Task: estimate the HSE06 hybrid DFT result for an In vacancy near the interface of Al2O3 on As-terminated In0.5Ga0.5As(001) (5.4 Å into the In0.5Ga0.5As from interface 2, the lower As-terminated (001) face of In0.5Ga0.5As against Al2O3, at a site bonded to 4 As) (remark: one site in one model; a metastable level; this method missed its lab check).
Answer: energy of the 0/-1 transition level relative to the valence-band edge of In$_{0.5}$Ga$_{0.5}$As 0.08 eV, energy from the 0/-1 defect transition level up to the In$_{0.5}$Ga$_{0.5}$As CBM 0.44 eV, thermodynamic transition level ε(0/-1) relative to the valence band maximum of amorphous Al$_2$O$_3$ 3.67 eV and depth of the (0/-1) defect level below the conduction band edge of amorphous Al$_2$O$_3$ 1.77 eV